DFT results

According to r2SCAN+rVV10, the etch step Cl2(g) → Cl (on a further Si) + Cl (on a further Si), with the surface's Si-Si and Si-Si parted (the first reaction of Cl2 near the Ge-Si back bond of (*Si)GeCl3) on Si(111) with one H bonded to every outermost Si atom (lateral cell area of 1.15 nm²) has a Cl-Cl distance at the transition state (a bond that the reaction breaks) of 2.45 Å and a lower bound on the transition state's imaginary frequency of 297 cm-1.

At the HSE06 ΔSCF on r2SCAN geometries level, C_O in quartz (SiO₂) (P3₂21, no. 154) (charge +2, atom: O with 1 C at 1.28 Å and 1 Si at 1.79 Å, 1.2 Å from the defect) (remark: such values missed their lab check) shows a core-level O 1s binding-energy shift (relative to the perfect crystal) of 4.17 eV.